With DFT-r2SCAN, we obtain for ScMoB4 [Immm, #71] a 44 component of the elastic stiffness tensor in Voigt notation of 229 GPa, a 55 component of the elastic stiffness tensor in Voigt notation of 226 GPa and a 66 component of the elastic stiffness tensor in Voigt notation of 257 GPa.